First-principles data

Calculations on Ag4PbSiS6 in Cm with MN15 (remark: doubtful: it includes the strain energy of another functional's geometry) yield an energy relative to the composition-weighted average of Ag2PbS3 and Ag2SiS3 in their Cmc21 forms of 1.934 meV atom⁻¹.